According to r²SCAN, LiCaSb [Pnma] has a calculated widest DOS gap near the Fermi level EF of 1.006 eV and a calculated gap between the highest occupied and lowest unoccupied levels of 1.006 eV. According to r²SCAN, the (100) facet of W2IrRh [I4/mmm] (5.8 Å thick film) has a work function Φ of 4.67 eV. According to r²SCAN, MgTiAu4 [Cmmm] has an atomic volume of 17.0 A^3/atom. At the r2SCAN+D4 level, the neutral Sb vacancy (site 4 of 4) in Ga3AlSb4 [Pm] (32 atoms per supercell, pure elements as reference) shows a defect formation enthalpy ΔHf of 3.64 eV. At the r2SCAN+D3(BJ) level, a Cl substitutional on S (site 2 of 4) in SnW2MoS8 [P-6m2] (on 1 of 24 sublattice sites) shows a lattice constant a of 3.278 Å, a lattice constant c of 24.57 Å, an average distance from the dopant site to its 3 nearest neighbors of 2.520 Å and a ΔV/V (per-atom volumes) of 0.229 %. According to r²SCAN, the (001) surface of W3Cr2 [P4/mmm] (7.6 Å film) has an avg. NN distance rNN of 2.556 Å, a film thickness t from the outermost nuclear positions of 5.703 Å and a shortest interatomic distance of 2.537 Å. At the HISS level, the (110) facet of WCrB2 [I4_1md] (6.4 Å thick film) shows a DOS near EF (about ±0.4 eV) of 0.301 states/eV per atom. At the PBEsol level, the (101) facet of Co5Pt4Ni4 [I4/m] (10.2 Å thick film) shows a DOS near EF (about ±0.2 eV) of 1.272 states/eV per atom, a spin polarization P close to the Fermi level of -69.27 % and a largest single-site spin moment (m_max) of 2.005 μB.